{"compound": "reaction Ti(cyclo[CCHCHCHCHCH])* → Ti* + cyclo[CCHCHCHCHCH]* on Si/Ti-terminated C54-TiSi2(131) (axes a < b < c)", "method": "rev-vdW-DF2", "remark": "this method puts whole depositions too far uphill", "reaction energy (each species adsorbed separately) [eV]": 0.74}
{"compound": "otherwise clean Si(001)-2×1, with one P atom just under the site", "system": "reaction SiH2Cl* → SiHCl* + H* (decomposition of an adsorbed fragment; the group's H moves to a surface Si atom that is three or more bonds from its site, and its Si atom bonds to a surface Si atom that is two bonds from its site) at the two atoms of one dimer (Si-SiH2Cl and Si-Cl), 2.36 nm² cell", "method": "rev-vdW-DF2//r²SCAN+rVV10", "remark": "not checked against measurements; a bare dimer is flat rather than buckled in some state; its electronic state is in doubt; the reference surface relaxed to a lower form", "reaction energy [eV]": -0.11}